Calculated properties

BeZnSeTe (R3m) by GGA-PBEsol → lowest optical-branch frequency at the BZ center (negative for an imaginary mode) 35.92 cm^-1
Sc2Pt4ZnCd (Cmmm) by r²SCAN → mean nearest-neighbour (NN) distance of cadmium for a coordination number of 12 2.867 Å
Ni2PdCu3P6 (R-3) by AM05 → average volume per atom 13.6 Å³/atom
In3Al2P4Sb (Imm2), under uniaxial strain of +1.6% in the [100] direction by HSE → lowest optical-branch frequency at the BZ center (negative for an imaginary mode) 48.30 cm^-1
Cs4AuBr3 (Cmmm) by HSE → lowest optical-branch frequency at the BZ center (negative for an imaginary mode) 23.17 cm^-1
InAl5As6 (R3) by r²SCAN → C33 153.8 GPa, C44 33.52 GPa, Poisson's ratio (Voigt–Reuss–Hill average) 0.263, calculated Vickers hardness (empirical relation) 6.186 GPa, longitudinal sound velocity vl (polycrystalline) 5.588 km s⁻¹, polycrystalline shear wave velocity 3.167 km s⁻¹
SrCaS2 (R-3m), ε_biax = +1% in the (10-10) plane by PET-MAD-S 1.6 (machine-learned potential) → energy relative to the unstrained structure 1.814 meV atom⁻¹, ⟨σ∥⟩ (tension positive) 1.110 GPa
GaAl4As5 (R3m) by AM05 (remark: doubtful: it includes the strain energy of another functional's geometry) → formation energy from the elements -0.38 eV/atom